Computed values

compound; symmetry; system; functional; remark; result
CuNi4Y; F-43m, #216; -; HISS; -; density of states within about 0.2 eV of the Fermi level 0.411 states/eV per atom
Pb6SSe5; C2/m; -0.5% biaxial strain in the (100) plane; hybrid DFT (HSE06); without LO-TO splitting; top optical phonon 167 cm⁻¹
BaF6Si; R-3m, #166; -; DFT (r2SCAN); -; calculated band gap 8.79 eV
ClSbSr4Te2; I4/mmm, #139; (100) biaxial strain, ε = +1.2%; r²SCAN50; -; calculated band gap 3.86 eV
AuNbTi2; P4/mmm, #123; -; DFT (LDA); -; "density of states within about 0.2 eV of the Fermi level 1.120 states/eV per atom; mean Fermi velocity 3.113 10⁵ m/s"
Cs2I3K; P-3m1, #164; -; hybrid DFT (HSE06); -; calculated band gap 4.80 eV
D019 Co3Mo; -; -; DFT-PBEsol; -; "density of states within about 0.4 eV of the Fermi level 0.907 states/eV per atom; spin polarisation near the Fermi level -1.27 %; largest spin moment on one atom 0.315 μB"
Ga3Ru2; I4/mmm, #139; uniaxially strained by +1.5% along [100]; rev-vdW-DF2; -; "density of states within about 0.2 eV of the Fermi level 0.432 states/eV per atom; energy relative to the unstrained cell 2.001 meV/atom; uniaxial stress, positive in tension 3.135 GPa"